Computed values

We ran rev-vdW-DF2 on Pd5Al (space group Pnma) and found that its nearest-neighbor Al-Al distance is 3.243 Å, its minimum Al-Pd distance is 2.551 Å and its nearest-neighbor Pd-Pd distance is 2.696 Å.